{"formula": "clean (0001) facet of Ru", "case": "reaction C6H15O3Si* + H2O → Si(nPr)(OMe)3 + OH* at a full inhibitor layer of trimethoxy(propyl)silane (bound by Si(nPr)(OMe)3 → SiC6H15O3* + ½ H2; 1.9 per nm²), 10 Pa gas pressure, 1.57 nm² cell", "xc": "transition-state theory on r2SCAN+rVV10", "remark": "this method missed its lab check on layers' densities and losses", "Arrhenius activation energy at 250 °C, relative to the adsorbed state [eV]": 0.88, "lg(A/s⁻¹) for the forward reaction of the adsorbed reactant, T = 250 °C": 12.5, "log10 of the surface reaction rate constant relative to the adsorbed state, k in s⁻¹, T = 250 °C": 4.1, "log10 of the back-reaction rate constant in s⁻¹ at 250 °C": 1.1, "Arrhenius activation energy for product desorption into the gas phase at 250 °C [eV]": 1.23, "log10 of the pre-exponential factor for product desorption in s⁻¹ at 250 °C": 20.5}